Calculated properties

Crystal & Space group & System & Method & Remark & Result & observed \\
\hline
TaW$_{2}$N$_{3}$ & R32 & on the lattice of TaNb2N3 & PBEsol & - & electronic DOS in a window of about ±0.2 eV centered on the Fermi energy 0.472 states/eV per atom & - \\
α-Ga2O3 & R-3c & +1.5% uniaxial strain along [1-100] & LDA & doubtful & directionally averaged hole effective mass (harmonic mean) 1.391 m0 & - \\
MgZnSn$_{2}$O$_{6}$ & R3 & +1.2% biaxial strain in the (0001) plane & MACE-MPA-0 (machine-learned potential) & - & V/N 12.0 Å³/atom & - \\
TiCrC$_{2}$ & R$\bar{3}$m & -3.6% uniaxial strain along [0001], other dimensions held & PBE & - & electronic DOS in a window of about ±0.2 eV centered on the Fermi energy 0.577 states/eV per atom; mean carrier speed at the Fermi energy 2.665 10⁵ m/s; total energy per atom referenced to zero strain 21.43 meV/atom; applied uniaxial stress (σ > 0 for tension) -20.91 GPa & - \\
monoclinic hafnium oxide & P2$_{1}$/c & - & PBEsol & - & ε(0) 17.5 & static permittivity = 17 (monoclinic) \\
strontium cerate & P3m1 & -1% biaxial strain in the (0001) plane & PBE & - & out-of-plane strain ε$_{⊥}$ for the (0001) orientation 1.038 % & - \\
MgCdNF & P3m1 & - & PBE+D3 & - & calculated E$_{g}$ 0.00 eV & - \\
Fe2CoPt & Pmmm & - & EAM (force field) & - & V/N 11.9 Å³/atom & - \\
magnesium germanium nitride & P3m1 & -0.8% uniaxial strain along [0001] & PW91 & - & total energy per atom referenced to zero strain 0.608 meV/atom; applied uniaxial stress (σ > 0 for tension) -1.941 GPa & - \\
SrCaAl$_{2}$O$_{6}$ & P4/mmm & - & PET-OMat-S (machine-learned potential) & - & V/N 10.9 Å³/atom & - \\
Li$_{4}$Tl$_{2}$CSe & R$\bar{3}$m & - & PBE & - & V/N 19.2 Å³/atom & - \\
stishovite (silica) & P4$_{2}$/mnm & - & r2SCAN & doubtful: it includes the strain energy of another functional's geometry & relative energy E$_{rel}$ (reference: Cm structure) 121.9 meV/atom & - \\